Computed values

Task: estimate the PBEsol on HSE06 geometries result for a Tc atom occupying an Al lattice site (TcAl) in wurtzite AlN (space group P6_3mc) (charge +2, spin 1, about C3v symmetry, nucleus: Al with 4 N at 1.86 to 1.96 Å, 3.18 Å from the atom with the most spin, mean of 6 alike).
Answer: quadrupole coupling eQVzz/h of ²⁷Al 7.79 MHz and net spin on the atom (in its Voronoi cell) 0.011 electrons

Task: estimate the HSE06 ΔSCF on r2SCAN+rVV10 geometries result for a C atom (bonded to 3 H and C; C-C 1.49 Å) of intact adsorbed acetylacetone (enol) on hydroxylated m-HfO2(-111) surface with terminal OH, bridging OH and H2O coverages of 2.3, 2.3 and 2.3 nm⁻² (coverage 0.76 × 10¹⁴ cm⁻²) (remark: its lab check passed, but had no case like this; at best metastable, as a reacted form is lower).
Answer: core-level C 1s binding energy (from the vacuum level of the adsorbate-free surface, calibrated to one measured line) 290.47 eV

Q: What does HSE06 ΔSCF on r2SCAN+rVV10 geometries give for a C atom (in CF2; bonded to 2 F, and to F and Si of the surface) of reacted CF2 (turned into CF3 (with F from the slab, on Si)) on α-cristobalite SiO2(101) slab with a surface F density of 4.9 atoms/nm² (coverage 0.61 × 10¹⁴ cm⁻²) (remark: its lab check passed, but had no case like this; other products may be lower)?
A: The core-level C 1s binding energy (from the vacuum level of the adsorbate-free surface, calibrated to one measured line) is 297.84 eV.

Task: estimate the r²SCAN result for W_i in amorphous Ta39Al14N47 (initial guess: largest voids, structure relaxed, mean across sites) (remark: a learned potential made the glass).
Answer: Bader charge of W (at the easiest hop's saddle) 0.66 e, Bader volume of W (at the easiest hop's saddle) 16.7 Å³, magnetic moment of W (at the easiest hop's saddle) 0 μB and distance from W to its nearest atom (at the easiest hop's saddle) 2.03 Å

Q: What does HSE06 on r2SCAN geometries give for an In atom (bonded to 6 O at 2.11 to 2.28 Å) in amorphous In-Ga-Zn oxide (In:Ga:Zn = 10:1:1) (defect-free, quenched sample 6) (remark: such values missed their lab check, which had only other elements; a learned potential made the glass)?
A: The quadrupole coupling C_Q of ¹¹⁵In is 175 MHz.

Q: What does r2SCAN molecular dynamics give for one impact of a neutral 50 eV Ar atom on F-terminated Si(100)-(2×1) (one F per dimer atom) (perpendicular incidence, impact site 0.1 Å from the centre of the largest hollow among the top atoms, path missing Si (1.2 Å below the top) by 1.89 Å and Si (2.5 Å below the top) by 0.15 Å, slab temperature 0 K, depth origin at the host's highest atom, increasing downward) (remark: one trajectory, not a mean)?
A: The kinetic energy of the slab (at 503.9 fs) is 2.63 eV.

Q: What does r²SCAN give for a Zn atom (bonded to 4 O; 3.42 Å from the defect) at interstitial H (charge -1; as H on metal; nearest metals Zn at 1.6 Å, In at 2.0 Å, Zn at 2.4 Å, Zn at 2.7 Å and Zn at 3.1 Å) in amorphous In-Zn oxide (In:Zn = 1:1) (remark: such values missed their lab check; a learned potential made the glass; usually not the lowest form at this charge; includes a lasting rearrangement of the glass; the sign means little, as η is near 1)?
A: The quadrupole coupling C_Q of ⁶⁷Zn is -14.3 MHz and the field-gradient asymmetry η is 0.97.

Task: estimate the PBEsol on rescaled r2SCAN geometries result for a free-standing 0.44 nm thick (100) film of OsSi (space group Pm-3m) (3 atomic layers, both faces Si-terminated, 300 K, current along [011]) (remark: not checked against measurements).
Answer: ballistic conductance per width 4.82 G₀/nm, ballistic conductance per cross-sectional area 0.847 ×10¹⁵ S/m², ratio to the bulk's ballistic conductance per area 1.80 and ratio to the bulk's conductivity (at the same constant relaxation time) 0.977

Task: estimate the HSE06 on r2SCAN+rVV10 geometries result for a 6-layer stack of WS2 in AbA BcB CaC BcB AbA BcB stacking (sites lettered from the bottom, anions in capitals) (remark: not checked against measurements).
Answer: valence band maximum relative to the vacuum above (at Γ) -5.493 eV, share of the valence band maximum on layer 1 from the bottom 3 %, share of the valence band maximum on layer 2 from the bottom 20 %, share of the valence band maximum on layer 3 from the bottom 38 %, share of the valence band maximum on layer 4 from the bottom 27 % and share of the valence band maximum on layer 5 from the bottom 10 %

Q: What does HISS give for O interstitial near the amorphous HfO2/amorphous Al2O3 interface (inside the amorphous HfO2 film, 1.8 Å off interface 1, +2 state bonded to 2 aluminum and 1 oxygen, -2 state bonded to 4 aluminum) (remark: one site in one model; the defect moves or rebonds away from this site; not converged with the cell's size; its depth differs with its charge; the same calculation in HSE06 missed its lab check)?
A: The effective correlation energy U (charge 0) is 2.32 eV and the effective correlation energy U (charge -1) is -1.60 eV.

Q: What does DFT-LDA give for the Ruddlesden-Popper phase Ba5Ti4O13 (stress-free, space group Fmm2, the ideal Ruddlesden-Popper cell's axes a ≤ b, single domain at 0 K and fixed strain) (remark: the same calculation in r2SCAN+rVV10 missed its lab check; functionals disagree over twofold along one direction; the cell is polar, so this may be a frozen ferroelectric's response)?
A: The lowest principal static permittivity is 47.9, the middle principal static permittivity is 82.7 and the highest principal static permittivity is 128.

Q: What does r²SCAN give for K migration by the vacancy mechanism in Nb2N (space group P-31m) (on Nb's site, paired with a vacancy of Nb) (remark: not checked against measurements)?
A: The solute-vacancy binding energy (positive if they attract) is 1.66 eV.

Q: What does ωB97X-D3(BJ) give for gaseous WHEt5⁻ (doublet, rearranged, anion of: pentaethylhydridotungsten)?
A: The zero-point energy is 9.016 eV.

Q: What does rev-vdW-DF2//r2SCAN+rVV10 give for the etch step (*N)2(*NH)HfF + HCl(g) → (*N)2HfClF···*NH2 (HCl adding across the Hf-N back bond (to *NH); Hf in place of the reacting Si atom; the site also has a dative bond to *NH) on β-Si3N4(0001) with 6.0 NH2 and 6.0 NH per nm² (1.50 nm² cell) (remark: not checked against measurements)?
A: The reaction energy (from the separated reactants to the product) is -1.31 eV.

Task: estimate the HSE result for the O–vacancy pair (OC–VC) in cubic diamond (C) (lowest-energy configuration for each charge state) (remark: the spin is unsure).
Answer: transition level above the valence band top at a hydrostatic volume change of -1.5% (0/-1) 3.088 eV, transition level above the valence band top at a hydrostatic volume change of +1.5% (0/-1) 2.933 eV, transition level above the valence band top at -2% biaxial strain in the (001) plane in the most favourable orientation (0/-1) 2.861 eV, transition level above the valence band top at +2% biaxial strain in the (001) plane in the most favourable orientation (0/-1) 2.476 eV, transition level above the valence band top at -1% strain under uniaxial stress along [110] in the most favourable orientation (0/-1) 2.902 eV and transition level above the valence band top at +1% strain under uniaxial stress along [110] in the most favourable orientation (0/-1) 2.853 eV

Q: What does LAK on r2SCAN geometries give for an O atom (bonded to 1 In and 2 Ga; 1.94 Å from the defect) at interstitial H (charge -1; as a hydroxyl; nearest metals Zn at 2.6 Å, Ga at 2.7 Å, In at 2.7 Å, In at 2.7 Å and Zn at 3.1 Å) in amorphous indium gallium zinc oxide with an atomic ratio of In:Ga:Zn = 2:1:1 (remark: such values missed their lab check; a learned potential made the glass; it may ionize in a larger cell; metals trap two of the electrons, and in HSE06 such forms are almost never as stable as charge +1)?
A: The quadrupole coupling C_Q of ¹⁷O is 4.94 MHz.